crystal & case & theory & remark & result \\
\hline
amorphous In-Zn-O with In:Zn = 2:1 & O atom (bonded to 2 In and 1 Zn at 1.90 to 2.08 Å), pristine structure from quench run 7 & LAK on r²SCAN geometries & such values missed their lab check; a learned potential made the glass & ¹⁷O C_Q 4.83 MHz \\
amorphous Ga-Zn-O with Ga:Zn = 5:1 & O atom (bonded to 3 Ga; 3.88 Å from the defect) at interstitial H (charge +1; as a hydroxyl; nearest metals Ga at 2.4 Å, Ga at 2.5 Å, Ga at 2.9 Å, Ga at 3.1 Å and Zn at 3.3 Å) & HSE06 on r²SCAN geometries & such values missed their lab check; a learned potential made the glass; the sign means little, as η is near 1 & ¹⁷O C_Q 4.91 MHz \\
amorphous indium gallium zinc oxide with an atomic ratio of In:Ga:Zn = 1:4:1 & O atom (bonded to 1 Ga and 2 Zn at 1.81 to 1.94 Å), pristine structure from quench run 6 & r²SCAN with semicore states & such values missed their lab check; a learned potential made the glass & ¹⁷O C_Q 4.31 MHz \\
underdense amorphous InGaZnO$_{4}$ of density 5.53 g/cm³ & O atom (bonded to 1 In and 2 Ga; 3.47 Å from the defect) at two interstitial H from a split H2 (charge 0; as one H on metal and a hydroxyl; the metals nearest to either H are Zn at 1.7 Å, Zn at 1.7 Å, Zn at 2.3 Å, Ga at 2.4 Å and Ga at 2.6 Å) & LAK on r²SCAN geometries & such values missed their lab check; a learned potential made the glass & ¹⁷O C_Q 4.71 MHz \\
amorphous indium gallium zinc oxide with an atomic ratio of In:Ga:Zn = 2:3:1 & O atom (bonded to 2 In and 2 Ga; 3.03 Å from the defect) at interstitial H (charge +1; as a hydroxyl; nearest metals Ga at 2.4 Å, Ga at 2.7 Å, Ga at 2.7 Å, Ga at 3.4 Å and In at 3.5 Å) & LAK on r²SCAN geometries & such values missed their lab check; a learned potential made the glass & ¹⁷O C_Q -3.63 MHz \\
amorphous indium gallium zinc oxide with an atomic ratio of In:Ga:Zn = 10:1:1 & O atom (bonded to 3 In; 3.57 Å from the defect) at an O vacancy holding one H (charge +1; as H on metal; the missing O was bonded to 2 In and 1 Ga; nearest metals In at 1.8 Å, In at 2.2 Å, Ga at 2.8 Å, In at 3.2 Å and In at 3.6 Å) & HSE06 on r²SCAN geometries & such values missed their lab check; a learned potential made the glass & ¹⁷O C_Q 5.11 MHz \\
amorphous In-Ga-O with In:Ga = 1:2 & O atom (bonded to 2 In and 1 Ga; 3.20 Å from the defect) at an O vacancy (charge +2; the missing O was bonded to 1 In and 2 Ga; nearest metals Ga at 2.1 Å, Ga at 2.2 Å, In at 2.9 Å, In at 3.3 Å and Ga at 3.4 Å) & r2SCAN & such values missed their lab check; a learned potential made the glass & ¹⁷O C_Q 4.94 MHz; EFG asymmetry parameter η 0.13 \\
amorphous Ga$_{2}$O$_{3}$ & O atom (neighbours Ga at 1.83 Å (which has 5 O), Ga at 1.92 Å (5 O), Ga at 1.93 Å (5 O); 2.35 Å from the defect) at interstitial H (charge -1; as H on metal; nearest metals Ga at 1.6 Å, Ga at 2.0 Å, Ga at 2.7 Å, Ga at 2.9 Å and Ga at 2.9 Å) & LAK on r²SCAN geometries & such values missed their lab check; a learned potential made the glass; usually not the lowest form at this charge & ¹⁷O C_Q 5.08 MHz; EFG asymmetry parameter η 0.14 \\
amorphous In-Zn oxide (In:Zn = 1:5) & O atom (bonded to 1 In and 3 Zn; 3.56 Å from the defect) at an O vacancy holding one H (charge -1; as H on metal; the missing O was bonded to 1 In and 3 Zn; nearest metals Zn at 1.6 Å, Zn at 1.9 Å, In at 2.1 Å, Zn at 2.5 Å and Zn at 3.1 Å) & r2SCAN & such values missed their lab check; a learned potential made the glass; it may ionize in a larger cell; metals trap two of the electrons, and in HSE06 such forms are almost never as stable as charge +1; the sign means little, as η is near 1 & ¹⁷O C_Q -3.96 MHz; EFG asymmetry parameter η 0.91 \\
amorphous indium gallium zinc oxide with an atomic ratio of In:Ga:Zn = 1:2:1 & O atom (bonded to 1 In and 2 Ga at 1.86 to 2.21 Å), pristine structure from quench run 6 & LAK on r²SCAN geometries & such values missed their lab check; a learned potential made the glass & ¹⁷O C_Q 4.25 MHz \\
amorphous indium gallium zinc oxide with an atomic ratio of In:Ga:Zn = 1:3:6 & O atom (bonded to 4 Zn at 1.93 to 2.04 Å) (the lower in coupling of 2 such), pristine structure from quench run 6 & LAK on r²SCAN geometries & such values missed their lab check; a learned potential made the glass & ¹⁷O C_Q 0.80 MHz \\
amorphous In-Ga-O with In:Ga = 2:1 & O atom (bonded to 4 In; 3.08 Å from the defect) at interstitial H (charge +1; as a hydroxyl; nearest metals In at 2.3 Å, In at 2.5 Å, In at 2.8 Å, In at 2.8 Å and In at 2.8 Å) & HSE06 on r²SCAN geometries & such values missed their lab check; a learned potential made the glass & ¹⁷O C_Q 1.48 MHz \\
amorphous indium gallium zinc oxide with an atomic ratio of In:Ga:Zn = 3:2:1 & O atom (bonded to 1 Ga and 3 Zn; 2.70 Å from the defect) at interstitial H (charge -1; as a hydroxyl; nearest metals In at 2.4 Å, Zn at 2.4 Å, In at 2.5 Å, Ga at 2.6 Å and In at 3.1 Å) & r2SCAN & such values missed their lab check; a learned potential made the glass; metals trap two of the electrons, and in HSE06 such forms are almost never as stable as charge +1; the sign means little, as η is near 1 & ¹⁷O C_Q 3.87 MHz; EFG asymmetry parameter η 0.90 \\
amorphous Ga-Zn oxide (Ga:Zn = 2:1) & O atom (bonded to 3 Ga at 1.85 to 1.89 Å), defect-free, quenched sample 6 & r²SCAN with semicore states & such values missed their lab check; a learned potential made the glass & ¹⁷O C_Q 5.88 MHz \\
amorphous In-Ga-Zn oxide (In:Ga:Zn = 2:1:3) & O atom (bonded to 1 In, 1 Ga and 1 Zn; 3.51 Å from the defect) at interstitial H (charge -1; as a hydroxyl; nearest metals Zn at 2.5 Å, In at 2.7 Å, Zn at 2.7 Å, Zn at 2.8 Å and In at 3.1 Å) & LAK on r²SCAN geometries & such values missed their lab check; a learned potential made the glass; metals trap two of the electrons, and in HSE06 such forms are almost never as stable as charge +1; includes a lasting rearrangement of the glass & ¹⁷O C_Q 4.82 MHz \\
amorphous Ga-Zn-O with Ga:Zn = 1:2 & O atom (bonded to 1 Ga and 2 Zn at 1.83 to 1.96 Å), pristine structure from quench run 3 & LAK on r²SCAN geometries & such values missed their lab check; a learned potential made the glass & ¹⁷O C_Q 4.09 MHz \\
amorphous indium gallium zinc oxide with an atomic ratio of In:Ga:Zn = 4:1:1 & O atom (bonded to 4 In at 2.07 to 2.36 Å), pristine structure from quench run 5 & r²SCAN with semicore states & such values missed their lab check; a learned potential made the glass & ¹⁷O C_Q 2.82 MHz \\
amorphous In-Ga-O with In:Ga = 1:5 & O atom (bonded to 3 Ga; 2.58 Å from the defect) at interstitial H (charge -1; as H on metal; nearest metals Ga at 1.6 Å, Ga at 1.7 Å, Ga at 2.7 Å, Ga at 3.1 Å and Ga at 3.1 Å) & HSE06 on r²SCAN geometries & such values missed their lab check; a learned potential made the glass; usually not the lowest form at this charge & ¹⁷O C_Q 4.32 MHz \\
amorphous In-Ga-Zn oxide (In:Ga:Zn = 5:1:3) & O atom (bonded to 1 In, 1 Ga and 1 Zn at 1.79 to 2.20 Å), defect-free, quenched sample 5 & LAK on r²SCAN geometries & such values missed their lab check; a learned potential made the glass & ¹⁷O C_Q -4.65 MHz \\
amorphous indium gallium zinc oxide with an atomic ratio of In:Ga:Zn = 2:1:2 & O atom (bonded to 1 In and 2 Zn; 3.79 Å from the defect) at an O vacancy with one H 3.5 Å away (charge -1; as H on metal; the missing O was bonded to 1 In, 1 Ga and 1 Zn; the metals nearest to the vacant site are Zn at 1.7 Å, In at 1.9 Å, In at 2.4 Å, Zn at 3.3 Å and In at 3.4 Å) & LAK on r²SCAN geometries & such values missed their lab check; a learned potential made the glass; it may ionize in a larger cell; metals trap two of the electrons, and in HSE06 such forms are almost never as stable as charge +1 & ¹⁷O C_Q 5.69 MHz \\
amorphous In$_{2}$O$_{3}$ & O atom (bonded to 4 In; 3.15 Å from the defect) at an O vacancy (charge +2; the missing O was bonded to 4 In; nearest metals In at 2.1 Å, In at 2.3 Å, In at 2.6 Å, In at 2.7 Å and In at 3.3 Å) & r2SCAN & such values missed their lab check; a learned potential made the glass & ¹⁷O C_Q 2.15 MHz; EFG asymmetry parameter η 0.48 \\
amorphous Ga-Zn-O with Ga:Zn = 1:5 & O atom (bonded to 4 Zn at 1.94 to 2.01 Å), pristine structure from quench run 6 & LAK on r²SCAN geometries & such values missed their lab check; a learned potential made the glass & ¹⁷O C_Q -1.74 MHz \\
amorphous indium gallium zinc oxide with an atomic ratio of In:Ga:Zn = 3:1:1 & O atom (bonded to 4 In at 2.10 to 2.40 Å), pristine structure from quench run 6 & r²SCAN with semicore states & such values missed their lab check; a learned potential made the glass & ¹⁷O C_Q 1.95 MHz \\
amorphous indium gallium zinc oxide with an atomic ratio of In:Ga:Zn = 1:1:2 & O atom (bonded to 1 In, 1 Ga and 2 Zn; 3.09 Å from the defect) at an O vacancy (charge 0; the missing O was bonded to 2 In and 2 Zn; nearest metals Zn at 1.6 Å, In at 1.9 Å, In at 2.4 Å, Zn at 2.6 Å and Ga at 3.3 Å) & LAK on r²SCAN geometries & such values missed their lab check; a learned potential made the glass & ¹⁷O C_Q -1.70 MHz \\